Simulation summary

WC run on trigonal TaWCrC (space group P-3m1), ordered P-3m1 structure with 17% unlike-atom pairs finished: density of states N(E) averaged over approximately E_F ± 0.4 eV = 0.780 states/eV per atom
DFT (LDA) run on tetragonal HfTiV₄H₈ (space group I-4) finished: density of states N(E) averaged over approximately E_F ± 0.4 eV = 0.524 states/eV per atom
DFT (LDA) run on monoclinic ordered ReS₀.₂₅Te₁.₇₅ (space group Cm) finished: density of states N(E) averaged over approximately E_F ± 0.4 eV = 0.345 states/eV per atom
DFT-PBEsol run on hexagonal Ta₃SnS₆ (space group P6₃/mcm), -2.4% (11-20) biaxial strain (remark: doubtful) finished: density of states N(E) averaged over approximately E_F ± 0.4 eV = 0.256 states/eV per atom
PW91 run on rocksalt TiC (space group Fm-3m) finished: density of states N(E) averaged over approximately E_F ± 0.4 eV = 0.163 states/eV per atom
PBE+D3(BJ) run on trigonal VW₂MoS₈ (space group P3m1), fixed TaW₂MoS₈ cell finished: density of states N(E) averaged over approximately E_F ± 0.4 eV = 0.149 states/eV per atom, spin polarization around the Fermi energy = -26.62 %, largest atomic spin magnetic moment = 0.747 μ_B
DFT-PBEsol run on cubic Sn₃P₄ (space group I-43d), at 20 GPa finished: density of states N(E) averaged over approximately E_F ± 0.4 eV = 0.526 states/eV per atom
revTPSS run on Ti5TaAl2C4 (space group P3m1), +2.4% biaxial strain in the (0001) plane, other dimensions held finished: density of states N(E) averaged over approximately E_F ± 0.4 eV = 0.324 states/eV per atom
r2SCAN+D3(BJ) run on orthorhombic TaNbW₂Se₈ (space group Pmm2), -1.2% (010) biaxial strain finished: density of states N(E) averaged over approximately E_F ± 0.4 eV = 0.337 states/eV per atom, E_strained − E_unstrained = 4.602 meV/atom, mean in-plane normal stress in the tension-positive convention = -2.819 GPa
DFT-PBEsol run on LiNiO2 (space group Imma) finished: density of states N(E) averaged over approximately E_F ± 0.4 eV = 0.475 states/eV per atom, spin polarization around the Fermi energy = 21.96 %, largest atomic spin magnetic moment = 0.373 μ_B, total energy with respect to the R-3m-ordered phase = 40.77 meV/atom
DFT (LDA) run on orthorhombic CoNi₃Si₈ (space group Pmmm), at 15 GPa (remark: doubtful) finished: density of states N(E) averaged over approximately E_F ± 0.4 eV = 0.148 states/eV per atom
DFT-r2SCAN run on Ta2NbCo9 (space group P4/mmm), at 5 GPa finished: density of states N(E) averaged over approximately E_F ± 0.4 eV = 0.945 states/eV per atom
DFT (LDA) run on monoclinic Co₃Ni₂Si₁₀ (space group C2/m) finished: density of states N(E) averaged over approximately E_F ± 0.4 eV = 0.205 states/eV per atom, Hill shear modulus = 85.35 GPa, isotropic Young's modulus in the Voigt–Reuss–Hill (VRH) scheme = 223.6 GPa
PBE+D3(BJ) run on trigonal AgSbOSe (space group P3m1) finished: density of states N(E) averaged over approximately E_F ± 0.4 eV = 0.344 states/eV per atom
vdW-DF2 run on orthorhombic ZrAs₂ (space group Pnma) finished: density of states N(E) averaged over approximately E_F ± 0.4 eV = 0.206 states/eV per atom
DFT-PBEsol run on orthorhombic ZnTiH₆ (space group Imma) finished: density of states N(E) averaged over approximately E_F ± 0.4 eV = 0.309 states/eV per atom, spin polarization around the Fermi energy = 6.22 %, largest atomic spin magnetic moment = 0.303 μ_B
rev-vdW-DF2 run on tetragonal ZnFeSe₂ (space group P-4m2), uniaxially strained by -2% along [001] (remark: doubtful) finished: density of states N(E) averaged over approximately E_F ± 0.4 eV = 0.747 states/eV per atom
rev-vdW-DF2 run on orthorhombic ordered Zr₀.₂₅Ti₀.₇₅Si₂ (space group Amm2), uniaxially strained by +1.5% along [100] (remark: doubtful: the average over energy may be far from the value at the Fermi level itself, and can even change the other way) finished: density of states N(E) averaged over approximately E_F ± 0.4 eV = 0.293 states/eV per atom
DFT-r2SCAN run on Cd4CuGaO6 (space group P2/m) (remark: doubtful) finished: density of states N(E) averaged over approximately E_F ± 0.4 eV = 0.116 states/eV per atom
DFT (LDA) run on PbSiCSn (space group P3m1) finished: density of states N(E) averaged over approximately E_F ± 0.4 eV = 0.334 states/eV per atom
DFT-PBEsol run on trigonal Au₃Cu₅Sb₈ (space group P-3m1) finished: density of states N(E) averaged over approximately E_F ± 0.4 eV = 0.425 states/eV per atom
DFT-PBE run on Ir4Pd4GeSi7 (space group Pm), +1.5% shear strain between [010] and [001] finished: density of states N(E) averaged over approximately E_F ± 0.4 eV = 0.259 states/eV per atom, E_strained − E_unstrained = 0.835 meV/atom, shear stress σ_s = 1.187 GPa
LAK run on rhombohedral NiSe (space group R-3m) finished: density of states N(E) averaged over approximately E_F ± 0.4 eV = 0.137 states/eV per atom, largest atomic spin magnetic moment = 1.182 μ_B
PBE+D3(BJ) run on monoclinic Hf₂Zr₂Se₅Te₃ (space group Pm), (100) plane strained biaxially by +2.4%, remaining dimensions unchanged finished: density of states N(E) averaged over approximately E_F ± 0.4 eV = 0.197 states/eV per atom, E_strained − E_unstrained = 7.267 meV/atom, mean in-plane normal stress in the tension-positive convention = 1.829 GPa